Q: What does TASK give for a V_In defect in the vicinity of the interface between Al₂O₃ and the As-terminated (001) surface of In₀.₅Ga₀.₅As (8.4 Å into the In₀.₅Ga₀.₅As from interface 2, lower As-terminated (001) In₀.₅Ga₀.₅As surface against Al₂O₃, 4 As nearest neighbours) (remark: one site in one model; one charge is only metastable; the defect moves or rebonds away from this site; not converged with the cell's size; the same calculation in HSE06 missed its lab check)?
A: The energy of the +3/+1 transition level relative to the valence-band edge of In₀.₅Ga₀.₅As is -0.22 eV and the energy of the +2/+1 transition level relative to the valence-band edge of In₀.₅Ga₀.₅As is -0.43 eV.

Q: What does hybrid DFT (HSE06) give for interstitial H near the interface of pseudomorphic In0.5Ga0.5As on InP(001) (3.1 Å into the In0.5Ga0.5As from interface 1, bonded to 1 As at charge +1, bonded to 1 Ga at charge -1) (remark: one site in one model; one charge is only metastable; this method missed its lab check)?
A: The energy of the +1/0 transition level relative to the valence-band edge of In₀.₅Ga₀.₅As is 1.10 eV, the trap depth below the In₀.₅Ga₀.₅As conduction band edge, +1/0 transition is -0.59 eV, the energy of the +1/0 transition level relative to the valence-band edge of InP is 1.57 eV and the trap depth below the InP conduction band edge, +1/0 transition is -0.25 eV.